First-principles data

We ran RPBE on sulfur diffusing through bulk rhodium (remark: the same calculation in r2SCAN missed its lab check) and found that its ΔE<sub>sub</sub> of S relative to the most stable S state there is 0.00 eV, its ΔE(S_Rh–V_Rh) vs. the lowest-energy S configuration there is 1.11 eV and its S interstitial(cy) energy relative to the S ground-state configuration there is 0.73 eV.